bcc Mo Σ5 (310)[001] symmetrical tilt grain boundary with Zn impurity, most open Mo substitutional site, solute coverage 1/0.78 nm⁻² / r2SCAN (remark: this method missed its lab check) / segregation energy relative to a substitutional site in bulk Mo (negative = favorable segregation): -0.15 eV